DFT results

a mean-field microkinetic model on rev-vdW-DF2 (worse than guessing on published processes) gives the thermal Ru ALD recipe on Ru(0001) with a Ru(C6H6)(CHD) dose, then a dose of CH3CH2I, then one of H2 (doses: 10 Pa for 2 s then 100 Pa for 10 s then 100 Pa for 10 s, with 5 s purges, chd: 1,3-cyclohexadiene) (remark: this model missed its lab check; the model has no sink for the precursor's carbon, so any that stays limits growth; no growth of Ru, with solid C favoured; that may be false, as this functional puts deposition too far uphill; a gap in growth may be false, as a full layer can jam in the model) a net Ru atom uptake per ALD cycle at 200 °C of 0.00 atoms/nm² and a net Ru atom uptake per ALD cycle at 300 °C of 0.00 atoms/nm². a mean-field microkinetic model on r²SCAN+rVV10//rev-vdW-DF2 (worse than guessing on published processes) predicts that thermal ALD of RuSi on Ru/Si-terminated CsCl-type RuSi(110) from RuCp2, then SiH3N(CH3)2 (doses: 10 Pa for 2 s then 100 Pa for 10 s, with 5 s purges) (remark: this model missed its lab check; growth from the precursor alone may be false; the model has no sink for the precursor's carbon, so any that stays limits growth; no growth of RuSi, with solid C favoured; that may be false, as this functional puts deposition too far uphill; not yet steady) has a net Ru atom uptake per ALD cycle at 100 °C of 0.00 atoms/nm² and a net Si atom uptake per ALD cycle at 100 °C of 0.00 atoms/nm².